TASK run on C replacing O, plus added H, near the interface of an amorphous HfO2 layer on amorphous InGa3Zn2O8, at a depth of 1.9 Å in amorphous InGa3Zn2O8 from interface 1 (remark: one site in one model; a metastable level in HSE06; the glass itself may hold the carrier; the same calculation in HSE06 missed its lab check) finished: Et − Ev (0/-1), a-InGa3Zn2O8 = 1.80 eV